DFT results

According to DFT (r2SCAN), Mo on Al's site in Ga3AlP4 (space group P-43m) (an ordered alloy) has a Bader charge of the Mo atom in charge state +1 of 1.08 e, a Bader charge of the Mo atom in charge state 0 of 0.95 e and a Bader charge of the Mo atom in charge state -1 of 0.81 e. According to DFT (r2SCAN), the point defect Mo$_{\mathrm{Sr}}$ in cubic strontium titanium oxide has a Bader charge of the Mo atom in charge state +1 of 1.87 e.